Simulation summary

Task: estimate the PBE result for Ca2ZnBi2 (space group Ibam).
Answer: density 6.130 g/cm³, average nearest-neighbor distance 2.956 Å, cell parameter a 6.836 Å, length of lattice vector b 13.35 Å, cell parameter along the c axis 6.692 Å and ⟨d_NN⟩ (Ca site, 8-fold coordination) 3.322 Å

Q: What does PBE give for Mg3PbF8 (space group Pm-3m)?
A: The density is 4.850 g/cm³, the average nearest-neighbor distance is 2.261 Å, the cell parameter a is 5.289 Å and the ⟨d_NN⟩ (Mg site, 8-fold coordination) is 2.245 Å.